r2SCANh run on Au2SSe3SnSr (#1) (remark: doubtful: it includes the strain energy of another functional's geometry) finished: energy of mixing from SrAu2SnSe4 and SrAu2SnS4 in the I222 structure = -1.716 meV/atom